Task: estimate the r2SCAN with HSE06 band edges result for interstitial C in Al7BN8 (Cm) (an ordered alloy, with the pure elements as reservoirs) (remark: a lower state may be missing; not checked against measurements).
Answer: ground-state defect charge for EF − EV = Eg/2 1 e

Q: What does r2SCAN+rVV10 give for an adatom of H on free-standing monolayer TiS3?
A: The charge state with the lowest formation energy at midgap EF is 1 e.

Q: What does HSE06 give for an adatom of Mg on free-standing monolayer 2H-MoTe2?
A: The charge state with the lowest formation energy at midgap EF is 0.00 e, the highest accessible stable charge state q is 1 e and the lower limit of the stable charge-state range is 0.00 e.

Q: What does rev-vdW-DF2 give for an adatom of Al on free-standing puckered monolayer SnS (remark: a further charge may be stable)?
A: The charge state with the lowest formation energy at midgap EF is 1 e.